Computed values

Crystal & Space group & Theory & Relative increase in electrical resistivity with temperature at 300 K [% per K] & Volume resistivity at 77 K [micro-ohm cm] & Resistivity of a 8 nm nanowire along the most favorable of the three axes at 300 K [micro-ohm cm] & 300 K current-weighted mean free path of conduction electrons [nm] & Drude scattering time τ at 300 K [fs] & Electron thermal conductivity k$_e$ at 300 K (WF law) [W/m·K] \\
\hline
NbRu$_6$Al$_5$ & Immm, No. 71 & r²SCAN & 0.38 & 2.3 & 25 & 7.4 & 15 & 38 \\
Y$_2$Ir$_2$Cu & Immm, No. 71 & r²SCAN & 0.35 & 6.9 & 45 & 5.3 & 9.1 & 21 \\
Zr$_2$Ir & I4/mcm, No. 140 & PBEsol + spin-orbit coupling & 0.35 & 36 & 170 & 0.92 & 2.9 & 4.1 \\
Ca$_2$Cu$_5$Al$_5$ & Pmmm, No. 47 & r²SCAN & 0.38 & 1.8 & 18 & 11 & 14 & 55 \\